Calculated properties

DFT-PBE run on ordered MoSe1.5Te0.5, ultrathin sheet finished: calculated minimum direct band gap = 1.325 eV
DFT-PBEsol run on Mg3CuO4 [#221], under biaxial strain of -0.5% in the (001) plane finished: V/N = 9.3 Å3/atom
DFT-PBE run on HfNbTi2O8 [Cmm2], +2% uniaxial strain along [100] finished: N(E) within ~0.4 eV of E_F = 0.343 states/eV per atom, degree of spin polarisation around E_F = 38.99 %, max. atomic spin moment m_s = 0.252 Bohr magnetons
HSE06@PBE run on MgCd2ZnO4 [P3m1] finished: calculated minimum direct band gap = 1.480 eV
revPBE run on NbSi6C7 [#160] finished: N(E) within ~0.4 eV of E_F = 0.149 states/eV per atom
DFT-PBEsol run on Cu6GaPb [Pmm2], -3% uniaxial strain along [100] finished: longest Ga bond length in the first coordination shell = 2.869 angstrom, mean lateral strain ε_lat = 1.427 %
DFT-PBE run on simple cubic Bi [Pm-3m] finished: direction-averaged Drude plasma frequency = 10.83 eV, ⟨ρλ⟩ (orientational average) = 6.941 10⁻¹⁶ Ω m²
DFT (LDA) run on GeSi2O6 [C222], at 9 GPa finished: average electron effective mass = 0.93 m_e